Simulation summary

O vacancy complexed with NH near the o-HfO2(100)/a-SiO2 heterointerface, orthorhombic HfO2 side, distance to interface 1 = 0.7 Å / hybrid DFT (HSE06) (remark: one site in one model; a metastable level; the passivant doesn't stay bonded at the defect; includes a wider rearrangement of the stack; its depth differs with its charge; this method missed its lab check) / transition level above valence band of orthorhombic HfO2 (+6/+5): 1.84 eV / transition level above valence band of orthorhombic HfO2 (+5/+4): 1.52 eV